Computed values

Task: estimate the MEAM (force field) result for CoFe<sub>2</sub>Mn (P4mm).
Answer: elastic modulus C<sub>44</sub> 112.4 GPa, isotropic Poisson ratio (VRH) 0.338, polycrystalline longitudinal elastic wave velocity v<sub>l</sub> 5.724 km s⁻¹, polycrystalline shear wave velocity 2.830 km s⁻¹ and θ<sub>D</sub>^el 417.3 K

Q: What does PET-OMat-S (machine-learned potential) give for a free-standing 2D crystal of HfTaTe<sub>4</sub> (P2/m) (number of layers: 1) (remark: doubtful: it includes the strain energy of another functional's geometry)?
A: The formation energy from the elements is -0.57 eV per atom.

Task: estimate the WC+SOC result for the (111) surface of Ru (Fm-3m) (6.5 Å slab).
Answer: density of states N(E) averaged over approximately E<sub>F</sub> ± 0.2 eV 0.957 states/eV per atom

Task: estimate the DFT-LDA result for a (110) film of TiAl (about 8 Å thick ({100} on the underlying cubic axes), with Hg for the outermost Al).
Answer: magnetic moment per atom 0.00 μB per atom

Task: estimate the HSE06@PBE result for the (010) surface of Ta2O5 (Cmmm) (6.6 Å film).
Answer: ionization potential 6.85 eV

Task: estimate the DFT (PBEsol) result for the (11-20) surface of CoAlO3 (R-3) (4.8 Å film).
Answer: ionization potential 5.95 eV

Task: estimate the DFT (PBEsol) result for the (010) surface of As<sub>2</sub>Ga<sub>3</sub>P (Imm2) (17.8 Å slab).
Answer: EA 4.16 eV

Task: estimate the RPBE result for the (100) surface of Ge<sub>2</sub>Si (Pmn2<sub>1</sub>) (7.8 Å layer with hydrogen surface passivation).
Answer: EA 3.21 eV

Q: What does rigid-ion Morse (force field) give for Ge<sub>2</sub>O<sub>6</sub>Sn (C2)?
A: The θ<sub>D</sub>^el is 234.9 K.

Q: What does r²SCAN+D3(BJ) give for the (100) surface of ordered Na<sub>0.5</sub>Li<sub>0.5</sub>C (Imm2) (8.1 Å slab) (remark: doubtful: it includes the strain energy of another functional's geometry)?
A: The specific surface energy is 0.41 J/m2.

Q: What does DFT (PBE) give for the (100) surface of O<sub>3</sub>SnZn (C2/m) (18.9 Å slab)?
A: The ionization potential is 6.09 eV.

Q: What does DFT (PBEsol) give for NbSi<sub>4</sub>W (C2/m)?
A: The density of states N(E) averaged over approximately E<sub>F</sub> ± 0.2 eV is 0.265 states/eV per atom.

Q: What does DFT (PBE) give for the (11-20) surface of ordered Sn<sub>0.25</sub>Si<sub>0.75</sub> (P3m1) (8.1 Å layer with hydrogen surface passivation)?
A: The distance between the slab's top and bottom atomic planes, not counting H is 6.372 Å and the smallest separation between two non-hydrogen atoms is 2.373 Å.

Task: estimate the DFT-LDA result for CoCu (R-3m).
Answer: density of states N(E) averaged over approximately E<sub>F</sub> ± 0.2 eV 1.116 states/eV per atom, average Fermi velocity 3.096 10⁵ m/s, spin polarisation near the Fermi level -61.51 % and maximum local spin moment 1.389 μ_B

Task: estimate the r2SCAN meta-GGA result for a Nb<sub>W</sub> center in a sheet of Cl<sub>2</sub>Cu<sub>2</sub>P<sub>2</sub>W (1/4 substitution) (remark: doubtful).
Answer: ionization potential 4.62 eV

Q: What does PBE+D3(BJ) give for the (100) surface of ordered In<sub>0.4</sub>Ga<sub>0.6</sub>P<sub>0.2</sub>As<sub>0.8</sub> (I-4m2) (8.2 Å slab)?
A: The computed band gap is 1.01 eV.